tetragonal Ru2NbTi in P4/mmm, #123 / HISS / N(E) within ~0.4 eV of E_F: 0.471 states/eV per atom
titanium(IV) sulfide, Ta_Ti defect in a sheet, with 6.25% tantalum / GFN1-xTB (tight binding) / N(E) within ~0.4 eV of E_F: 1.577 states/eV per atom
orthorhombic In2PdZr in Cmcm, #63, (0 0 1) surface plane, 6.9 Å slab / HISS / calculated band gap: 0.00 eV
rhombohedral PtMnF6 in R-3, #148 / mTASK (remark: not the ground state) / magnetic moment: 0.62 μB/atom
In2AlSb3 in Cmc21, (100) surface, 8.9 Å film / HSE06 / N(E) within ~0.2 eV of E_F: 0.276 states/eV per atom
orthorhombic Al3Co6NbTi2 in Pmm2, #25, Ta_Ti defect (next to 4 Al and 8 Co), 1/8 substitution / r²SCAN / N(E) within ~0.4 eV of E_F: 0.713 states/eV per atom
tetragonal Mn2ZrHf3 in P4/mmm, #123, neutral V_Hf defect (14-fold site), 24-site supercell / PBEsol+DMFT / long-time d-shell moment in the paramagnet (maximum over sites): 1.117 Bohr magnetons / maximum instantaneous local moment of a d shell: 2.174 Bohr magnetons
NiTa2O6 in P42/mnm, Mg substituting for Ta, 1 in 8 / B3LYP / calculated largest gap near E_F: 1.900 eV / calculated gap between the highest occupied and lowest unoccupied levels: 1.900 eV / total spin magnetic moment of the cell: 5 Bohr magnetons / highest spin magnetic moment among all atomic sites: 1.714 Bohr magnetons